DFT results

Calculations on BaCuO2(O2) (space group P-1) with r²SCAN+U (remark: without scattering by spins) yield a lattice thermal conductivity along the a axis at 300 K from the Boltzmann transport equation with r2SCAN+U of 2.55 W/(m K), a lattice thermal conductivity along the b axis at 300 K (BTE, r2SCAN+U) of 2.75 W/(m K), a lattice thermal conductivity along the c axis at 300 K (BTE, r2SCAN+U) of 2.35 W/(m K), a lattice thermal conductivity along the most conductive direction at 300 K (BTE, r2SCAN+U) of 3.27 W/(m K) and a directionally averaged isotopically pure lattice thermal conductivity κ_lat at 300 K from the Boltzmann transport equation with r²SCAN+U of 2.65 W/(m K). With r²SCAN+U, we obtain for Fe8O9 (space group P-1) (remark: without scattering by spins) a lattice thermal conductivity along the a axis at 300 K from the Boltzmann transport equation with r2SCAN+U of 3.95 W/(m K), a lattice thermal conductivity along the b axis at 300 K (BTE, r2SCAN+U) of 4.21 W/(m K), a lattice thermal conductivity along the c axis at 300 K (BTE, r2SCAN+U) of 4.00 W/(m K), a lattice thermal conductivity along the most conductive direction at 300 K (BTE, r2SCAN+U) of 4.41 W/(m K) and a directionally averaged isotopically pure lattice thermal conductivity κ_lat at 300 K from the Boltzmann transport equation with r²SCAN+U of 4.10 W/(m K). With r²SCAN+U, we obtain for NiPtO3 (space group C2/m) (remark: without scattering by spins) a lattice thermal conductivity along the a axis at 300 K from the Boltzmann transport equation with r2SCAN+U of 12.83 W/(m K), a lattice thermal conductivity along the b axis at 300 K (BTE, r2SCAN+U) of 15.59 W/(m K), a lattice thermal conductivity along the c axis at 300 K (BTE, r2SCAN+U) of 6.98 W/(m K), a lattice thermal conductivity along the most conductive direction at 300 K (BTE, r2SCAN+U) of 15.59 W/(m K) and a directionally averaged isotopically pure lattice thermal conductivity κ_lat at 300 K from the Boltzmann transport equation with r²SCAN+U of 11.45 W/(m K). With r²SCAN+U, we obtain for Rb6MnInO6 (space group P-1) (remark: without scattering by spins) a lattice thermal conductivity along the a axis at 300 K from the Boltzmann transport equation with r2SCAN+U of 0.82 W/(m K), a lattice thermal conductivity along the b axis at 300 K (BTE, r2SCAN+U) of 0.57 W/(m K), a lattice thermal conductivity along the c axis at 300 K (BTE, r2SCAN+U) of 0.69 W/(m K), a lattice thermal conductivity along the most conductive direction at 300 K (BTE, r2SCAN+U) of 0.92 W/(m K) and a directionally averaged isotopically pure lattice thermal conductivity κ_lat at 300 K from the Boltzmann transport equation with r²SCAN+U of 0.71 W/(m K). With r²SCAN+U, we obtain for alpha-TiO (remark: without scattering by electrons or spins) a lattice thermal conductivity along the a axis at 300 K from the Boltzmann transport equation with r2SCAN+U of 22.90 W/(m K), a lattice thermal conductivity along the b axis at 300 K (BTE, r2SCAN+U) of 21.93 W/(m K), a lattice thermal conductivity along the c axis at 300 K (BTE, r2SCAN+U) of 19.07 W/(m K), a lattice thermal conductivity along the most conductive direction at 300 K (BTE, r2SCAN+U) of 22.90 W/(m K) and a directionally averaged isotopically pure lattice thermal conductivity κ_lat at 300 K from the Boltzmann transport equation with r²SCAN+U of 21.68 W/(m K). In the lab, TiO (cubic NaCl type, Fm-3m) shows a thermal conductivity of 11 W/(m K). With r²SCAN+U, we obtain for Na2PbNiO4 (space group P2/m) (remark: without scattering by spins) a lattice thermal conductivity along the a axis at 300 K from the Boltzmann transport equation with r2SCAN+U of 6.10 W/(m K), a lattice thermal conductivity along the b axis at 300 K (BTE, r2SCAN+U) of 7.41 W/(m K), a lattice thermal conductivity along the c axis at 300 K (BTE, r2SCAN+U) of 3.98 W/(m K), a lattice thermal conductivity along the most conductive direction at 300 K (BTE, r2SCAN+U) of 7.41 W/(m K) and a directionally averaged isotopically pure lattice thermal conductivity κ_lat at 300 K from the Boltzmann transport equation with r²SCAN+U of 5.72 W/(m K). With r²SCAN+U, we obtain for KCoMn2O6 (space group Cmcm) (remark: without scattering by spins) a lattice thermal conductivity along the a axis at 300 K from the Boltzmann transport equation with r2SCAN+U of 28.34 W/(m K), a lattice thermal conductivity along the b axis at 300 K (BTE, r2SCAN+U) of 32.69 W/(m K), a lattice thermal conductivity along the c axis at 300 K (BTE, r2SCAN+U) of 1.74 W/(m K), a lattice thermal conductivity along the most conductive direction at 300 K (BTE, r2SCAN+U) of 32.69 W/(m K) and a directionally averaged isotopically pure lattice thermal conductivity κ_lat at 300 K from the Boltzmann transport equation with r²SCAN+U of 20.99 W/(m K). With r²SCAN+U, we obtain for HfVO4 (space group C2/m) (remark: without scattering by spins) a lattice thermal conductivity along the a axis at 300 K from the Boltzmann transport equation with r2SCAN+U of 6.92 W/(m K), a lattice thermal conductivity along the b axis at 300 K (BTE, r2SCAN+U) of 9.80 W/(m K), a lattice thermal conductivity along the c axis at 300 K (BTE, r2SCAN+U) of 6.05 W/(m K), a lattice thermal conductivity along the most conductive direction at 300 K (BTE, r2SCAN+U) of 9.80 W/(m K) and a directionally averaged isotopically pure lattice thermal conductivity κ_lat at 300 K from the Boltzmann transport equation with r²SCAN+U of 7.48 W/(m K). Calculations on Mg2VO3 (space group C2/m) with r²SCAN+U (remark: without scattering by spins) yield a lattice thermal conductivity along the a axis at 300 K from the Boltzmann transport equation with r2SCAN+U of 26.48 W/(m K), a lattice thermal conductivity along the b axis at 300 K (BTE, r2SCAN+U) of 21.82 W/(m K), a lattice thermal conductivity along the c axis at 300 K (BTE, r2SCAN+U) of 26.36 W/(m K), a lattice thermal conductivity along the most conductive direction at 300 K (BTE, r2SCAN+U) of 27.16 W/(m K) and a directionally averaged isotopically pure lattice thermal conductivity κ_lat at 300 K from the Boltzmann transport equation with r²SCAN+U of 25.66 W/(m K). With r²SCAN+U, we obtain for Pt2TiO6 (space group Pmn2_1) a lattice thermal conductivity along the a axis at 300 K from the Boltzmann transport equation with r2SCAN+U of 22.53 W/(m K), a lattice thermal conductivity along the b axis at 300 K (BTE, r2SCAN+U) of 7.57 W/(m K), a lattice thermal conductivity along the c axis at 300 K (BTE, r2SCAN+U) of 10.63 W/(m K), a lattice thermal conductivity along the most conductive direction at 300 K (BTE, r2SCAN+U) of 22.53 W/(m K), a thermal-conductivity-weighted median phonon mean free path Λ50 at 300 K (Boltzmann transport, r2SCAN with Hubbard U) of 47.4 nm and a directionally averaged isotopically pure lattice thermal conductivity κ_lat at 300 K from the Boltzmann transport equation with r²SCAN+U of 13.64 W/(m K).